DFT results

- monoclinic Mg2Ti5 in C2/m, uniaxial strain ∥ [010]: +2.25%: r²SCAN volume per atom 18.2 Å³/atom
- orthorhombic PtAgMo in Cmmm: PET-OMat-S (machine-learned potential) volume per atom 16.1 Å³/atom
- cubic lanthanum diphosphide in Fm-3m: HSEsol (remark: doubtful: the cell is unstable against strain in DFT) elastic stiffness c11 -40.22 GPa, elastic stiffness c12 112.1 GPa, elastic stiffness c44 24.03 GPa
- tetragonal Ag2MgGeS4 in I-42m: revM06 calculated band-gap energy 3.59 eV
- CdBe2HgTe4 in I-42m: PET-OMat-S (machine-learned potential) volume per atom 29.0 Å³/atom
- tetragonal Sc2K2As2O in I4/mmm: rev-vdW-DF2 ΔEf -1.60 eV/atom
- Pd4In3Sn2 in C2/m: PET-OMat-S (machine-learned potential) (remark: without LO-TO splitting) top zone-centre optical mode 193 cm⁻¹
- URhGa in P-62m: r²SCAN density of electronic states g(E) within roughly 0.2 eV on either side of the Fermi level 0.937 states/eV per atom, spin polarization near EF 43.25 %, maximum local spin moment 2.008 μB
- triclinic PbSnCs2Se6 in P1, +2% (001) biaxial strain, out-of-plane dimension fixed: HSE (remark: doubtful: it relaxed to a cell whose proportions differ from the given one's by over 8%) average electron effective mass 0.84 mₑ
- hexagonal AuCaSb in P63mc, +2.4% (10-10) biaxial strain, out-of-plane dimension fixed: LAK density of electronic states g(E) within roughly 0.2 eV on either side of the Fermi level 0.037 states/eV per atom
- SrAl6Zn4 in P-6m2: MACE-MPA-0 (machine-learned potential) elastic stiffness c44 31.03 GPa, Poisson's ratio (Voigt–Reuss–Hill average) 0.312, vL (polycrystal) 4.707 km/s, shear sound speed (polycrystalline) 2.459 km/s, elastic Debye temperature θD 312.9 K
- triclinic Zn2PbMg3S6 in P1: BLYP+D3(BJ) average electron effective mass 1.05 mₑ